Calculated properties

We ran optB88-vdW on a neutral vacant Zn site (site 2 of 2) in MgRh4Zn3 [R-3m, #166] (32-atom cell, chemical potentials of the pure elements) (remark: doubtful: it includes the strain energy of another functional's geometry) and found that its formation energy is 3.07 eV.
We ran r2SCAN+D3(BJ) on a neutral Zn-on-N antisite in Sc3ZnN [Imma, #74] (30-atom cell, chemical potentials of the pure elements) (remark: doubtful: it includes the strain energy of another functional's geometry) and found that its formation energy is 8.36 eV.
When a neutral Bi-on-Sc antisite in Sc2WBiO8 [Cmmm, #65] (24-atom cell, chemical potentials of the pure elements) is calculated with DFT (PBEsol), the formation energy is 6.66 eV.
We ran r2SCAN+SOC on a neutral vacant Ta site in TiTaWRu [P4mm, #99] (32-atom cell, chemical potentials of the pure elements) (remark: doubtful: it includes the strain energy of another functional's geometry) and found that its formation energy is 4.56 eV.
We ran DFT (r2SCAN) on a neutral vacant Ga site in CuAu-I-type Ga2AsSb (32-atom cell, chemical potentials of the pure elements) and found that its formation energy is 2.62 eV.
When a neutral H interstitial defect in CdHgZn4S6 [P3m1, #156] (36-atom cell, chemical potentials of the pure elements) is calculated with MACE-MPA-0+D3(BJ) (machine-learned potential), the formation energy is 0.90 eV.
We ran DFT (r2SCAN) on a neutral B interstitial defect in Sc2NO [R-3m, #166] (28-atom cell, chemical potentials of the pure elements) and found that its formation energy is 3.69 eV.
We ran PET-OMAD-S (machine-learned potential) on neutral interstitial La in La5Ag2In [I4/mcm, #140] (32-atom cell, chemical potentials of the pure elements) and found that its formation energy is 0.52 eV.
When a neutral vacant N site (next to 1 In, 3 Sc and 2 Y) in YSc2InN4 [C2/m, #12] (32-atom cell, chemical potentials of the pure elements) is calculated with optPBE-vdW (remark: doubtful: it includes the strain energy of another functional's geometry), the formation energy is 3.08 eV.
When a neutral Ga-on-Cu antisite in TaRhCuGa [F-43m] (32-atom cell, from the pure elements) is calculated with MACE-MPA-0 (machine-learned potential), the formation energy is 0.35 eV.
When a neutral O interstitial defect in PtCu8 [I4/mmm, #139] (27-atom cell, chemical potentials of the pure elements) is calculated with BEEF-vdW (remark: doubtful: it includes the strain energy of another functional's geometry), the formation energy is 0.92 eV.
When neutral interstitial La in LaRh2P2 [P3_221, #154] (30-atom cell, chemical potentials of the pure elements) is calculated with DFT (PBEsol), the formation energy is 3.03 eV.
When a neutral vacant Ba site (14-fold site) in Ba4BiTeO [P2_1/m, #11] (28-atom cell, chemical potentials of the pure elements) is calculated with DFT (PBEsol), the formation energy is 0.18 eV.
When a neutral Mg-on-Se antisite in MgSe2 [R-3m, #166] (supercell size: 24 atoms, chemical potential limit: Se-rich) is calculated with hybrid DFT (HSE06) (remark: doubtful: it includes the strain energy of another functional's geometry), the formation energy is 4.44 eV.
When a neutral vacant Li site in CsLiMgS2 [I-4m2, #119] (25-atom cell, chemical potentials of the pure elements) is calculated with r2SCAN+D4, the formation energy is 3.83 eV.
We ran r2SCAN-L on a neutral Al-on-Hf antisite in Hf3Au2CuAl3 [P31m, #157] (27-atom cell, chemical potentials of the pure elements) (remark: doubtful: it includes the strain energy of another functional's geometry) and found that its formation energy is 0.92 eV.
When a neutral Te vacancy (site 1 of 2) in Mg4STe3 [Pmm2] (32-atom cell, from the pure elements) is calculated with rVV10, the formation energy is 3.40 eV.
When a neutral Ni-on-As antisite in CoNiAs [Pnma, #62] (24-atom cell, chemical potentials of the pure elements) is calculated with DFT (r2SCAN) (remark: doubtful: it includes the strain energy of another functional's geometry), the formation energy is 2.18 eV.
We ran vdW-DF-cx on a neutral vacant S site (site 2 of 3) in Pb2Cd2S3Te [P1, #1] (32-atom cell, chemical potentials of the pure elements) (remark: doubtful: it includes the strain energy of another functional's geometry) and found that its formation energy is 2.54 eV.
We ran DFT-LDA on a neutral vacant Mo site (site 2 of 2) in TiMoSiC3 [P3m1, #156] (48-atom cell, chemical potentials of the pure elements) (remark: doubtful: it includes the strain energy of another functional's geometry) and found that its formation energy is 3.51 eV.
When a neutral Ag-on-Zn antisite (site 1 of 2) in Pt12AgZn3 [P4/mmm, #123] (32-atom cell, chemical potentials of the pure elements) is calculated with DFT (PBEsol), the formation energy is 1.54 eV.
We ran DFT (PBEsol) on neutral interstitial Cu in AgCuIn4 [Cccm, #66] (36-atom cell, chemical potentials of the pure elements) and found that its formation energy is 0.81 eV.
We ran r2SCAN+rVV10 on a neutral Pt-on-In antisite in V6PtIn [Pm-3] (32-atom cell, from the pure elements) and found that its formation energy is -2.29 eV.
When a neutral Sc-on-Ga antisite in Sc3RhGa2 [P4/mmm] (24-atom cell, from the pure elements) is calculated with DFT (PBEsol), the formation energy is 1.89 eV.
When a neutral Zr vacancy in ZrWN [P4/nmm] (24-atom cell, from the pure elements) is calculated with r2SCAN+D3(BJ)-ATM, the formation energy is 2.36 eV.
When a neutral Zn vacancy in BaCa2ZnSe4 [Cmcm] (32-atom cell, from the pure elements) is calculated with DFT (r2SCAN), the formation energy is 3.50 eV.
When a neutral vacant Sb site in HSbS2 [P-1, #2] (32-atom cell, chemical potentials of the pure elements) is calculated with DFT-LDA (remark: doubtful: it includes the strain energy of another functional's geometry), the formation energy is 3.05 eV.
We ran rVV10 on a neutral vacant Se site in TiMo3S6Se2 [Pmm2, #25] (48-atom cell, chemical potentials of the pure elements) and found that its formation energy is 2.63 eV.
We ran DFT (PBEsol) on a neutral vacant O site (next to 2 Nb) in barium manganese niobate [P-3m1, #164] (30-atom cell, chemical potentials of the pure elements) and found that its formation energy is 5.83 eV.
We ran r2SCAN+SOC on a neutral vacant Zn site in CsKZn2As2 [P-3m1, #164] (24-atom cell, chemical potentials of the pure elements) (remark: doubtful: it includes the strain energy of another functional's geometry) and found that its formation energy is 1.98 eV.
When a neutral vacant Ge site in SnGeSi6 [Amm2, #38] (64-atom cell, chemical potentials of the pure elements) is calculated with mBEEF (remark: doubtful: it includes the strain energy of another functional's geometry), the formation energy is 4.15 eV.
We ran DFT (PBEsol) on a neutral Zn-on-Al antisite in Ti2Ir2Co2ZnAl [P-4m2] (32-atom cell, from the pure elements) and found that its formation energy is 1.12 eV.